DFT results

## InGaAl2O6 (Cm)
r2SCAN meta-GGA results
E_mix (ref. GaAlO3 and InAlO3, both Cm): 65.00 meV/atom